Pb2TiSnO6 (Fm-3m) / r2SCAN+rVV10 / E_f: -2.1 eV atom⁻¹
KRbNaHoF6 (P4/nmm) / DFT-PBEsol / E_f: -3.2 eV atom⁻¹
AlRuNi2C (P4/mmm) / optB86b-vdW (remark: doubtful: it includes the strain energy of another functional's geometry) / E_f: -0.2 eV atom⁻¹
Cu6Sn (R-3m) / MACE-MPA-0 (machine-learned potential) / E_f: 0.0 eV atom⁻¹
InAg₂Sb (P2₁/m) / DFT-PBEsol / E_f: 0.0 eV atom⁻¹
C₃₀H₁₆N₉ (P-1) / DFT (LDA) (remark: doubtful: it includes the strain energy of another functional's geometry) / E_f: 0.2 eV atom⁻¹
Al₂TiO₅ (Pnnm) / SevenNet-0+D3(BJ) (machine-learned potential) / E_f: -3.0 eV atom⁻¹; vs experimental value: Al2TiO5 (Cmcm): formation enthalpy = -2607 kJ/mol (298 K)
C₄O₂S₄ (P2₁/c) / DFT (LDA) (remark: doubtful: it includes the strain energy of another functional's geometry) / E_f: -0.2 eV atom⁻¹
Sn3PtSSe7 (Cm) / mBEEF (remark: doubtful: it includes the strain energy of another functional's geometry) / E_f: -0.3 eV atom⁻¹
Ti₃S₂Te₄ (P3m1) / MACE-MPA-0 (machine-learned potential) (remark: doubtful: it includes the strain energy of another functional's geometry) / E_f: -0.9 eV atom⁻¹
BeMg₃S₂Se₂ (R3m) / PET-MAD-S 1.6+D3(BJ) (machine-learned potential) / E_f: -1.4 eV atom⁻¹
InGaAl₂BSb₅ (Cm) / DFT-r2SCAN / E_f: 0.0 eV atom⁻¹